First-principles data

BaPtO2 (space group Pnma) by HSE06 hybrid DFT => calculated band gap 3.10 eV
InZnMgCuTe4 (space group I-4) by HSE06 hybrid DFT => calculated band gap 1.49 eV